crystal, case, functional, remark, ΔE‡ relative to the separated reactants [eV], activation energy Ea referenced to the adsorbed state [eV], "increase in TS energy caused by the inhibitor, relative to the uninhibited surface, each at its best site [eV]"
amorphous Al2O3 film surface with an areal OH density of 7.2/nm², "reaction O-H* + MoCl5 → O-MoCl4* + HCl at a full inhibitor layer of pyrrole (bound by pyrrole + OH* → C4H4N* + H2O; 2.7 per nm²), in-plane cell area 1.11 nm²", r²SCAN+rVV10, "not checked against measurements; from a constrained structure, not a true saddle; one patch of a glass that a learned potential made; the slab has a lower form; the true top may be higher", -0.98, 0.53, 0.33